First-principles data

CrMnAl [I4mm] / HISS / theoretical band gap Eg: 0.00 eV
orthorhombic Ca2MgPAs [Cmc21] / HSE06 hybrid DFT / theoretical band gap Eg: 2.06 eV
La3GeTe2 [P-3m1] / HISS+SOC / theoretical band gap Eg: 0.00 eV
hexagonal MgAg6Al [P-6m2] / MS0 / theoretical band gap Eg: 0.00 eV